Computed values

hexagonal barium copper silicide (BaCu2Si) (space group P63/mmc), (10-10) slab, 10.7 Å slab; HSE06; density of states within about 0.2 eV of the Fermi energy: 0.241 states/eV per atom
hexagonal Sc4InC2S(11-20) surface (space group P-6m2), 8.4 Å slab; r2SCAN (remark: doubtful); density of states within about 0.2 eV of the Fermi energy: 0.366 states/eV per atom
tetragonal LaTa2Fe3 intermetallic (space group P4/mmm); PBEsol; density of states within about 0.2 eV of the Fermi energy: 0.805 states/eV per atom
orthorhombic Pt5In2 intermetallic (space group Cccm), (110) slab, 11.9 Å slab; v2-sregTM; density of states within about 0.2 eV of the Fermi energy: 0.538 states/eV per atom
TiRu3RhAl3 (space group P4mm), (110) surface, 8.5 Å film; PBEsol; density of states within about 0.2 eV of the Fermi energy: 0.793 states/eV per atom
hexagonal CaHg2 intermetallic (space group P6/mmm), (11-20) slab, 12.2 Å slab; HSE06 (remark: doubtful); density of states within about 0.2 eV of the Fermi energy: 0.509 states/eV per atom
orthorhombic yttrium cobalt germanide (YCoGe2) (space group Cmcm), (100) slab, 6.1 Å slab; r2SCAN+rVV10; density of states within about 0.2 eV of the Fermi energy: 0.687 states/eV per atom
tetragonal SrRhSn intermetallic (space group P4/nmm), (100) slab, 13.4 Å slab; HSE06; density of states within about 0.2 eV of the Fermi energy: 0.430 states/eV per atom
tetragonal ordered W0.75Mo0.25(100) surface (space group P4/nmm), 9.4 Å slab; WC; density of states within about 0.2 eV of the Fermi energy: 1.062 states/eV per atom
tetragonal Sc2IrAl intermetallic (space group P4/mmm), (110) slab, 7.0 Å slab; r2SCAN+rVV10; density of states within about 0.2 eV of the Fermi energy: 0.649 states/eV per atom
tetragonal Zr3Al2 intermetallic (space group P42/mnm), (100) slab, 11.4 Å slab; PBEsol; density of states within about 0.2 eV of the Fermi energy: 1.205 states/eV per atom
tetragonal RhPt2Al3 intermetallic (space group P4/mmm), (110) slab, 10.3 Å slab; r2SCAN; density of states within about 0.2 eV of the Fermi energy: 0.297 states/eV per atom